First-principles data

gas-phase CH$_{3}$OH activation by W(CO)$_{5}$ through oxidative addition to yield WH(CH$_{3}$O)(CO)$_{5}$ / ωB97X-D3(BJ) / entropy of activation at 298 K and 1 bar (singlet pathway, from separated reactants): -152.0 J/(mol K) / zero-point energy of the singlet transition state relative to the separated reactants: -10.7 kJ mol⁻¹